Computed values

## UAlSr2O6 [P2_1/c, #14]
r²SCAN results
average volume per atom: 13 Å³ per atom

## NbRbF3 [Pm-3m, #221]
r²SCAN results
average volume per atom: 17 Å³ per atom